First-principles data

Within r2SCAN, a C dangling bond (backed by three Si) with added OH near the interface of SiO2 on the polar faces of 4H-SiC (0.9 Å from the SiO2/4H-SiC(000-1) C-face interface (interface 2), on the 4H-SiC side) (remark: one site in one model; the site was built around H, so may be tight; a lower structure may be missing; not checked against measurements) is found to have a binding energy with respect to a gas-phase OH radical, positive when bound, with charge q = 0 before and after of 3.24 eV, a binding energy (positive if bound) relative to a free OH radical (Fermi level at the VBM of 4H-SiC) of 3.24 eV, a binding energy (positive if bound) relative to a free OH radical (Fermi level at mid-gap of 4H-SiC) of 3.24 eV and a binding energy (positive if bound) relative to a free OH radical (Fermi level at the CBM of 4H-SiC) of 2.08 eV. A Si dangling bond (backed by two Si and one Ge, a model of the Pb1 centre) with added OH near the interface of SiO2 on Si0.75Ge0.25(001) strained to Si (1.0 Å into the Si0.75Ge0.25 from interface 1) was studied in r2SCAN (remark: one site in one model; the site was built around H, so may be tight; a lower structure may be missing; not checked against measurements), where its binding energy with respect to a gas-phase OH radical, positive when bound, with charge q = 0 before and after equals 4.31 eV, its binding energy (positive if bound) relative to a free OH radical (Fermi level at the VBM of Si0.75Ge0.25) equals 4.31 eV, its binding energy (positive if bound) relative to a free OH radical (Fermi level at mid-gap of Si0.75Ge0.25) equals 4.31 eV and its binding energy (positive if bound) relative to a free OH radical (Fermi level at the CBM of Si0.75Ge0.25) equals 4.30 eV. a Si dangling bond (backed by three Si) with added OH near the interface of HfO2 on Si(001) (interface 1 (HfO2 on the upper Si(001) face), 0.6 Å into the Si) was studied in HISS (remark: one site in one model; a nearby site is lower; a lower state of another sort isn't counted; the site was built around H, so may be tight; a lower structure may be missing; not checked against measurements), where its binding energy (positive if bound) relative to a free OH radical (Fermi level at the VBM of Si) equals 4.20 eV.